Task: estimate the r2SCAN result for RhBaF6 (R-3).
Answer: spin splitting between the valence band edges 0.34 eV and conduction band edge splitting ΔE_c between spin channels 2.37 eV

Q: What does r2SCAN+U give for MgMnV4O12 (P1)?
A: The spin splitting between the valence band edges is 1.34 eV and the conduction band edge splitting ΔE_c between spin channels is 0.30 eV.